DFT results

formula & symmetry & case & theory & remark & result & experimental value \\
\hline
Fe$_2$GeO$_5$ & Pbam, #55 & - & r2SCAN+U & - & G-modulus 53 GPa; Young's modulus (Y) 141 GPa & - \\
vanadium tungsten nitride VWN$_3$ & Pca2$_1$, #29 & - & r2SCAN & - & mean atomic volume 10 Å3/atom & - \\
Sb2O3 & Fd-3m & - & r2SCAN+rVV10 & - & formation energy from the elements -1.4 eV/atom & formation enthalpy = -1409.2 kJ/mol for Sb4O6 (cubic, 298 K) \\
silver gallium zirconium oxide AgGa$_2$ZrO$_6$ & P2/m, #10 & - & r2SCAN & - & formation energy from the elements -2.1 eV/atom & - \\
YbCuO2 & P4/mmm & - & r2SCAN & - & formation energy from the elements -2.1 eV/atom & - \\
Al3Si4Sb3 & P3 & - & r2SCAN+rVV10 & - & mean atomic volume 26 Å3/atom & - \\
niobium indium silicide Nb$_3$In$_6$Si & C2/m, #12 & - & r2SCAN & - & formation energy from the elements -0.2 eV/atom & - \\
SnGeSeS & P2$_1$/m, #11 & (011)-oriented surface & r2SCAN+rVV10 & - & surface energy γ 0.4 J/m^2 & - \\
cobalt silicide Co$_3$Si$_5$ & I4/m, #87 & - & r2SCAN & the magnetic order is undecided & net magnetic moment μ 0.0 μB/atom & - \\
copper zirconium ruthenium oxide Cu$_2$ZrRuO$_6$ & Pmn2$_1$, #31 & - & r2SCAN & - & calculated minimum direct band gap 0.39 eV & - \\
Cu-Ag-In compound Cu$_2$AgIn$_3$ & P2$_1$/c, #14 & - & r2SCAN & - & formation energy from the elements 0.0 eV/atom & - \\
CsBeVS3 & P21/m & - & r2SCAN & - & formation energy from the elements -1.3 eV/atom & - \\